{"formula": "monoclinic HfO2", "sg": "P21/c", "case": "Os on Hf's site, charge +1, spin 3/2, about C1 symmetry, nucleus: Hf with 7 O at 2.03 to 2.33 Å, 3.37 Å from the atom with the most spin", "xc": "HSE06", "remark": "hardly checked against measurements for such a metal; the isotropic part lacks core polarization", "smallest-magnitude principal value of the ¹⁷⁷Hf hyperfine tensor [MHz]": 6.89, "¹⁷⁷Hf HFC principal value A_ii (second largest in magnitude) [MHz]": 7.33, "largest-magnitude principal value of the ¹⁷⁷Hf hyperfine tensor [MHz]": 8.69}